Relaxed structures from a DFT study of interstitial Be at the Ga core of the 90° Shockley partial in GaAs (F-43m)

They can include metastable forms and reference structures, such as a clean host or a free molecule. Learned potentials proposed many of the starting structures, and made any amorphous part.

The defect in the dipole's cell (As288BeGa288, charge +2), relaxed in r2SCAN:
577
Lattice="19.6274 -19.6999 0.0151 21.968 19.6999 -0.0305 0 0 16.0337" pbc="T T T"
As 10.978 -10.258 0.021
As 17.966 -10.251 0.008
As 24.871 -10.226 0.001
Ga 13.319 -9.451 0.015
Ga 20.286 -9.435 0.006
Ga 27.171 -9.42 0.004
As 13.368 -6.985 0.012
As 20.326 -6.976 0.009
As 27.197 -6.977 0.009
Ga 15.71 -6.17 0.013
Ga 22.642 -6.15 0.007
Ga 29.503 -6.198 0.026
Ga 8.611 -6.106 0.009
As 15.855 -3.705 0.015
As 22.769 -3.69 0.004
As 29.561 -3.742 0.016
Ga 18.218 -2.88 0.013
Ga 25.09 -2.86 -0.002
As 18.59 -0.435 0.025
Ga 20.904 0.431 0.004
Ga 14.501 0.665 0.015
As 35.441 2.826 -0.002
As 21.155 2.879 0.005
As 14.297 3.037 0.004
Ga 23.488 3.72 -0.001
Ga 16.65 3.755 0.01
As 30.599 6.104 0.03
As 16.699 6.187 0.015
As 23.588 6.173 0.001
As 9.83 6.255 -0.009
Ga 12.131 7.004 0.001
Ga 19.007 6.992 0.005
Ga 25.919 6.987 0.003
Ga 32.936 6.953 -0.002
As 12.133 9.426 0.007
As 19.021 9.437 0.007
As 25.953 9.449 -0.003
Ga 14.431 10.214 0.037
Ga 21.322 10.269 -0.005
Ga 28.279 10.272 0.007
As 21.285 12.724 -0.013
As 28.259 12.743 -0.011
Ga 16.689 13.467 -0.008
Ga 23.59 13.552 -0.019
Ga 30.587 3.619 0.084
As 14.404 12.649 0.075
Ga 31.872 -3.016 0.216
As 32.429 -0.627 0.72
As 34.721 -0.618 1.733
As 12.245 -3.63 1.924
Ga 24.355 0.431 1.939
Ga 39.282 0.434 1.939
As 21.979 19.28 1.922
As 16.978 -16.815 2
Ga 19.281 -15.984 1.998
As 19.165 -13.531 2.005
As 26.025 -13.475 1.988
Ga 14.47 -12.759 2.019
Ga 21.468 -12.711 2.002
As 14.47 -10.281 2.024
As 21.434 -10.256 2.008
As 28.295 -10.229 2.008
Ga 30.609 -9.496 2.018
Ga 9.813 -9.403 2.029
Ga 16.802 -9.448 2.019
Ga 23.734 -9.428 2.011
As 30.604 -7.073 2.018
As 16.85 -6.979 2.028
As 23.767 -6.976 2.011
As 9.822 -6.909 2.016
Ga 19.185 -6.164 2.019
Ga 26.071 -6.169 2.013
Ga 12.178 -6.113 1.977
As 5.029 -3.662 2.011
As 19.323 -3.702 2.026
As 26.167 -3.714 2.006
Ga 35.105 -3.035 2.005
Ga 14.662 -2.882 1.983
Ga 21.66 -2.86 2.009
Ga 28.472 -2.932 2.018
Ga 7.347 -2.786 2.023
As 28.792 -0.475 1.952
As 15.128 -0.428 2.042
As 22.007 -0.413 1.994
As 6.999 -0.327 2.048
Ga 4.616 0.436 1.987
Ga 17.493 0.426 2.01
Ga 11.018 0.686 1.991
As 4.223 2.884 1.98
As 17.709 2.875 2.015
As 24.643 2.878 1.993
As 10.892 3.075 2.024
Ga 34.152 3.571 2.004
Ga 20.03 3.707 2.007
Ga 27.015 3.675 2
Ga 6.46 3.795 1.957
As 27.088 6.143 2.001
As 34.098 6.07 1.993
As 13.256 6.217 2.018
As 20.127 6.159 2.01
Ga 29.436 6.943 2.04
Ga 15.565 6.981 2.026
Ga 22.44 6.994 2.005
Ga 8.674 7.05 1.981
As 15.576 9.415 2.035
As 29.459 9.431 2.012
As 22.472 9.45 2.002
Ga 17.869 10.239 2.012
Ga 24.789 10.277 1.999
As 17.832 12.686 2.007
As 24.764 12.738 1.99
Ga 20.117 13.526 1.992
Ga 27.081 13.575 1.993
As 20.008 15.979 1.974
Ga 22.287 16.822 1.962
Ga 32.89 -6.299 2.121
As 31.707 2.771 2.136
Ga 13.208 3.793 2.056
As 32.854 -3.87 2.24
Ga 31.037 0.396 2.453
As 11.878 -0.468 3.872
As 3.42 -0.418 3.939
As 38.074 -0.431 3.881
Ga 27.654 0.408 3.91
Ga 35.691 0.415 3.865
As 20.425 -16.821 4.001
Ga 22.71 -15.983 4.003
As 15.672 -13.544 4.019
As 22.606 -13.536 4.009
Ga 17.994 -12.72 4.011
Ga 24.891 -12.705 4.014
As 10.979 -10.268 4.027
As 17.969 -10.261 4.019
As 24.856 -10.263 4.016
Ga 27.151 -9.469 4.024
Ga 13.306 -9.412 4.019
Ga 20.287 -9.442 4.015
As 20.329 -6.984 4.02
As 27.155 -7.038 4.02
As 13.329 -6.925 4.013
Ga 29.466 -6.332 4.023
Ga 22.642 -6.153 4.016
Ga 15.683 -6.131 4.023
Ga 8.664 -6.02 4.023
As 29.461 -3.918 4.007
As 36.236 -3.769 4.028
As 15.787 -3.657 4.031
As 22.765 -3.698 4.013
As 8.673 -3.502 4.016
Ga 3.776 -2.871 3.997
Ga 11.151 -2.858 3.974
Ga 18.172 -2.862 4.018
Ga 25.08 -2.873 4.008
As 18.518 -0.414 4.048
As 25.356 -0.421 3.983
Ga 1.105 0.425 3.951
Ga 20.879 0.428 4.004
As 28.151 2.831 4.027
As 14.303 2.907 4.024
As 21.15 2.876 4.009
As 35.412 2.856 3.99
As 7.528 3.048 3.986
Ga 16.611 3.709 4.027
Ga 23.489 3.708 3.998
Ga 37.749 3.698 3.971
As 16.682 6.152 4.027
As 23.593 6.168 4.004
As 9.818 6.316 3.994
Ga 32.938 6.938 4.007
Ga 12.13 7.028 4.025
Ga 18.987 6.972 4.014
Ga 25.926 6.99 4.002
As 19.01 9.419 4.012
As 12.128 9.45 4.021
As 25.966 9.459 3.999
Ga 14.437 10.199 4.048
Ga 21.309 10.255 4.006
Ga 28.298 10.297 4.008
As 21.27 12.708 3.997
As 28.299 12.783 3.994
Ga 16.688 13.482 4.019
Ga 23.571 13.535 3.989
As 23.451 15.988 3.972
Ga 18.85 16.818 3.97
Ga 14.124 0.476 4.076
Ga 8.035 0.657 4.088
Ga 30.572 3.611 4.133
Ga 9.777 3.919 4.055
As 30.594 6.096 4.072
As 14.422 12.625 4.083
Ga 31.671 -3.045 4.246
As 31.16 -0.64 4.771
Ga 10.23 0.629 5.21
As 28.86 -0.622 5.765
As 34.784 -0.481 5.919
As 6.727 -0.374 5.909
Ga 39.226 0.417 5.901
As 10.894 2.912 5.946
As 21.94 19.278 5.91
As 16.949 -16.827 6.007
Ga 19.257 -15.994 6.006
As 19.152 -13.54 6.017
As 26.024 -13.488 6.033
Ga 14.505 -12.701 6.026
Ga 21.456 -12.718 6.017
As 21.426 -10.264 6.022
As 14.479 -10.229 6.028
As 28.298 -10.245 6.037
Ga 30.605 -9.486 6.048
Ga 9.813 -9.402 6.029
Ga 16.812 -9.424 6.021
Ga 23.725 -9.438 6.02
As 30.603 -7.057 6.048
As 16.85 -6.96 6.022
As 23.754 -6.99 6.022
As 9.822 -6.909 6.028
Ga 19.185 -6.152 6.02
Ga 26.059 -6.201 6.026
Ga 12.175 -6.088 6.035
As 26.131 -3.755 6.02
As 4.988 -3.696 5.996
As 19.314 -3.694 6.018
As 12.242 -3.602 6.047
Ga 28.43 -3.025 5.992
Ga 21.652 -2.859 6.014
Ga 35.08 -2.946 6.016
Ga 7.285 -2.792 5.988
As 21.971 -0.411 6.015
Ga 4.44 0.427 5.968
Ga 24.299 0.443 5.998
As 4.199 2.886 5.997
As 17.701 2.866 6.032
As 24.617 2.886 6.011
Ga 13.177 3.731 6.017
Ga 20.02 3.697 6.016
Ga 26.976 3.7 6.002
Ga 34.235 3.689 6.035
Ga 6.45 3.777 6.023
As 13.242 6.169 6.013
As 20.121 6.151 6.017
As 27.075 6.16 6.014
As 34.153 6.153 6.011
Ga 8.685 7.024 6.032
Ga 15.546 6.96 6.035
Ga 22.435 6.981 6.009
Ga 29.419 6.97 6.047
As 15.568 9.399 6.048
As 22.466 9.437 6.008
As 29.453 9.446 6.02
Ga 17.864 10.219 6.018
Ga 24.782 10.258 6.003
As 17.834 12.663 6.011
As 24.746 12.717 5.993
Ga 20.111 13.525 5.999
Ga 27.06 13.547 5.99
As 19.997 15.982 5.981
Ga 22.277 16.821 5.973
Ga 32.898 -6.292 6.099
Ga 14.656 -2.81 6.058
Ga 17.385 0.42 6.067
As 32.869 -3.859 6.175
As 15.018 -0.363 6.157
As 31.909 2.824 6.151
Ga 32.558 0.442 6.457
As 10.008 -0.473 7.345
Ga 10.767 -2.793 7.893
As 25.513 -0.417 7.933
Ga 7.794 0.399 7.938
Ga 27.907 0.422 7.896
Ga 35.933 0.388 7.879
As 20.409 -16.826 8.01
Ga 22.692 -15.985 8.014
As 15.676 -13.533 8.029
As 22.608 -13.532 8.02
Ga 17.995 -12.711 8.026
Ga 24.887 -12.67 8.025
As 17.966 -10.251 8.027
As 10.978 -10.248 8.04
As 24.87 -10.229 8.027
Ga 13.306 -9.402 8.039
Ga 20.284 -9.434 8.025
Ga 27.174 -9.432 8.038
As 20.324 -6.975 8.026
As 27.199 -6.986 8.035
As 13.342 -6.916 8.04
Ga 29.504 -6.202 8.045
Ga 8.579 -6.133 8.029
Ga 15.697 -6.137 8.03
Ga 22.64 -6.149 8.025
As 36.227 -3.798 8.004
As 8.47 -3.678 8.011
As 15.824 -3.676 8.035
As 22.766 -3.689 8.019
As 29.564 -3.745 8.034
Ga 3.788 -2.876 8.008
Ga 18.189 -2.866 8.028
Ga 25.087 -2.858 8.015
As 3.37 -0.431 7.975
As 18.536 -0.422 8.037
As 38.23 -0.438 7.954
Ga 1.051 0.413 7.976
Ga 20.86 0.428 8.012
As 35.442 2.824 8.017
As 7.585 2.875 7.989
As 21.143 2.874 8.022
As 28.186 2.861 7.983
As 14.32 2.983 8.031
Ga 9.84 3.716 8.006
Ga 16.616 3.742 8.03
Ga 23.476 3.713 8.015
Ga 37.751 3.708 7.999
As 30.601 6.108 8.046
As 9.833 6.163 8.006
As 16.697 6.175 8.034
As 23.58 6.165 8.018
Ga 12.119 6.972 8.021
Ga 18.996 6.987 8.023
Ga 25.912 6.977 8.019
Ga 32.938 6.959 8.016
As 12.125 9.401 8.022
As 19.015 9.431 8.024
As 25.942 9.436 8.014
Ga 21.314 10.26 8.012
Ga 28.267 10.254 8.023
As 21.272 12.713 8.005
As 28.234 12.717 8.004
Ga 16.685 13.461 8.01
Ga 23.573 13.536 7.998
As 23.457 15.989 7.982
Ga 18.848 16.797 7.991
Ga 30.588 3.622 8.1
Ga 14.421 10.2 8.053
As 14.401 12.638 8.091
Ga 31.874 -3.017 8.234
Ga 13.898 0.59 8.169
As 32.433 -0.627 8.738
Ga 11.604 0.291 8.924
As 34.725 -0.62 9.753
As 12.191 -3.443 9.938
Ga 24.353 0.434 9.945
As 16.975 -16.82 10.022
Ga 19.276 -15.986 10.022
As 19.163 -13.534 10.026
As 26.031 -13.506 10.008
Ga 14.467 -12.746 10.033
Ga 21.465 -12.711 10.025
As 14.464 -10.262 10.035
As 21.433 -10.256 10.028
As 28.303 -10.279 10.029
Ga 30.605 -9.51 10.031
Ga 9.819 -9.384 10.047
Ga 16.799 -9.439 10.032
Ga 23.732 -9.426 10.031
As 30.602 -7.084 10.034
As 16.842 -6.97 10.037
As 23.766 -6.975 10.029
As 9.829 -6.885 10.029
Ga 19.179 -6.158 10.032
Ga 26.07 -6.167 10.03
Ga 12.156 -5.978 10.004
As 5 -3.692 10.027
As 19.315 -3.697 10.033
As 26.166 -3.711 10.021
Ga 35.106 -3.039 10.024
Ga 21.653 -2.857 10.021
Ga 28.472 -2.931 10.033
Ga 7.31 -2.816 10.043
Ga 14.654 -2.791 10.008
As 28.792 -0.474 9.965
As 6.798 -0.397 9.986
As 15.143 -0.374 10.044
As 22.006 -0.411 9.989
Ga 4.486 0.414 9.965
Ga 39.279 0.428 9.979
As 4.211 2.874 9.991
As 10.951 2.861 10.01
As 17.706 2.873 10.032
As 24.642 2.881 10.007
Ga 34.153 3.573 10.021
Ga 20.019 3.704 10.026
Ga 27.015 3.678 10.016
Ga 6.467 3.756 9.973
Ga 13.189 3.778 10.03
As 27.09 6.146 10.018
As 34.098 6.075 10.01
As 13.253 6.204 10.037
As 20.124 6.155 10.026
Ga 8.699 6.984 10.004
Ga 15.557 6.974 10.038
Ga 22.435 6.989 10.022
As 22.467 9.443 10.019
As 29.464 9.439 10.029
Ga 17.865 10.237 10.029
Ga 24.781 10.266 10.016
As 17.829 12.684 10.025
As 24.749 12.723 10.007
Ga 20.114 13.523 10.012
Ga 27.064 13.553 10.011
As 20.004 15.976 9.996
Ga 22.283 16.818 9.988
As 21.973 19.277 9.983
Ga 32.887 -6.305 10.137
Ga 17.464 0.424 10.052
Ga 29.439 6.95 10.057
As 15.573 9.41 10.051
As 31.707 2.773 10.153
As 32.854 -3.875 10.258
Ga 31.037 0.398 10.467
Ga 10.341 0.371 10.945
Ga 8.072 0.597 11.828
As 38.073 -0.432 11.916
Ga 27.653 0.41 11.922
Ga 35.69 0.414 11.888
As 20.434 -16.824 12.023
Ga 22.72 -15.992 12.019
As 15.671 -13.544 12.03
As 22.611 -13.542 12.027
Ga 17.992 -12.719 12.027
Ga 24.898 -12.714 12.024
As 10.979 -10.259 12.043
As 17.967 -10.259 12.031
As 24.859 -10.27 12.03
Ga 27.154 -9.477 12.027
Ga 13.299 -9.384 12.024
Ga 20.285 -9.44 12.031
As 20.326 -6.982 12.032
As 27.156 -7.044 12.03
As 13.317 -6.887 12.016
Ga 29.465 -6.334 12.036
Ga 15.68 -6.124 12.034
Ga 22.639 -6.149 12.029
Ga 8.675 -5.998 12.033
As 29.46 -3.92 12.021
As 36.236 -3.771 12.047
As 15.787 -3.655 12.03
As 22.763 -3.694 12.024
As 8.707 -3.481 12.025
Ga 3.789 -2.873 12.024
Ga 18.176 -2.862 12.033
Ga 25.078 -2.868 12.02
As 3.467 -0.416 12.014
As 18.587 -0.421 12.037
As 25.354 -0.416 11.993
Ga 1.137 0.423 12.006
Ga 20.922 0.429 12.016
Ga 14.083 0.471 12.046
As 28.151 2.833 12.042
As 14.299 2.911 12.027
As 21.159 2.88 12.024
As 35.412 2.857 12.008
As 7.57 2.99 11.99
Ga 16.601 3.71 12.034
Ga 23.494 3.713 12.015
Ga 37.749 3.698 11.988
Ga 9.848 3.786 12.001
As 9.842 6.219 12.021
As 16.686 6.154 12.041
As 23.598 6.172 12.02
Ga 32.939 6.945 12.023
Ga 12.124 7.021 12.029
Ga 18.988 6.974 12.028
Ga 25.93 6.995 12.019
As 12.124 9.443 12.037
As 19.013 9.421 12.028
As 25.971 9.464 12.016
Ga 21.312 10.258 12.023
Ga 28.303 10.306 12.025
As 21.274 12.711 12.016
As 28.309 12.793 12.009
Ga 16.687 13.48 12.037
Ga 23.575 13.537 12.009
As 23.461 15.991 11.995
Ga 18.85 16.817 11.992
Ga 11.2 -2.735 12.097
Ga 30.571 3.614 12.148
As 30.595 6.101 12.089
Ga 14.434 10.194 12.061
As 14.42 12.621 12.1
Ga 31.669 -3.046 12.261
As 11.891 -0.392 12.613
As 31.155 -0.64 12.785
As 28.855 -0.622 13.78
As 34.775 -0.482 13.936
As 7.033 -0.333 13.91
Ga 39.242 0.421 13.929
As 16.955 -16.824 14.024
Ga 19.266 -15.994 14.023
As 19.154 -13.539 14.033
As 26.042 -13.496 14.038
Ga 14.504 -12.704 14.033
Ga 21.459 -12.72 14.03
As 21.426 -10.265 14.035
As 14.48 -10.235 14.025
As 28.302 -10.243 14.039
Ga 9.813 -9.399 14.047
Ga 16.812 -9.429 14.033
Ga 23.725 -9.437 14.029
As 16.853 -6.967 14.028
As 23.753 -6.989 14.034
As 9.827 -6.906 14.041
Ga 19.188 -6.157 14.035
Ga 26.058 -6.199 14.034
As 26.128 -3.753 14.031
As 5.034 -3.667 14.019
As 19.323 -3.698 14.029
Ga 28.427 -3.025 14.006
Ga 21.661 -2.858 14.03
Ga 35.078 -2.945 14.033
Ga 7.351 -2.79 13.996
As 15.185 -0.417 14.042
As 21.995 -0.412 14.034
Ga 4.648 0.433 13.98
Ga 24.316 0.444 14.018
As 4.239 2.879 14.006
As 10.929 2.909 14.031
As 17.718 2.878 14.039
As 24.623 2.889 14.028
Ga 20.038 3.71 14.032
Ga 26.98 3.703 14.02
Ga 6.487 3.765 14.016
Ga 13.174 3.781 13.985
As 13.256 6.205 14.03
As 20.132 6.162 14.032
As 27.077 6.163 14.031
As 34.151 6.152 14.026
Ga 8.695 7.027 14.013
Ga 15.561 6.977 14.042
Ga 22.446 6.992 14.025
As 22.477 9.448 14.024
As 29.455 9.451 14.037
Ga 17.871 10.227 14.033
Ga 24.794 10.273 14.02
As 17.84 12.67 14.029
As 24.767 12.735 14.011
Ga 20.118 13.532 14.017
Ga 27.085 13.57 14.007
As 20.007 15.988 14
Ga 22.289 16.826 13.995
As 21.966 19.283 13.954
Ga 30.607 -9.482 14.059
As 30.602 -7.054 14.064
Ga 32.898 -6.291 14.114
Ga 12.186 -6.112 14.076
As 12.26 -3.641 14.118
Ga 14.67 -2.866 14.081
Ga 17.53 0.427 14.058
Ga 34.232 3.69 14.05
Ga 29.421 6.973 14.065
As 15.575 9.411 14.065
As 32.866 -3.858 14.191
As 31.906 2.824 14.167
Be 11.106 0.741 14.251
Ga 32.55 0.442 14.472
Ga 27.908 0.419 15.915
Ga 35.926 0.391 15.89
As 20.432 -16.822 16.023
Ga 22.718 -15.99 16.022
As 15.675 -13.533 16.041
As 22.616 -13.534 16.031
Ga 17.995 -12.712 16.04
Ga 24.891 -12.666 16.024
As 36.228 -3.794 16.019
As 8.538 -3.635 16.032
Ga 3.825 -2.854 16.026
Ga 10.876 -2.805 16.031
As 3.517 -0.399 15.992
As 25.516 -0.419 15.957
As 38.221 -0.437 15.964
As 10.404 -0.348 15.994
Ga 1.144 0.424 15.988
Ga 7.987 0.483 16.004
As 7.624 2.931 16.017
As 28.186 2.859 16.001
Ga 37.752 3.71 16.012
Ga 9.853 3.841 15.983
As 23.486 16.009 15.998
Ga 18.849 16.8 16.006
